First-principles data

crystal  space group  functional  result
In2PdYb  Cmcm  r²SCAN  optical absorption per unit volume of a small spherical particle in water between 400 and 700 nm 18 μm²/μm³; optical absorption per unit volume of a small spherical particle in water between 700 and 1350 nm 5.6 μm²/μm³
C14H12ClNO3  P-1  r2SCAN+rVV10  splitting of the top two valence bands 0.01 eV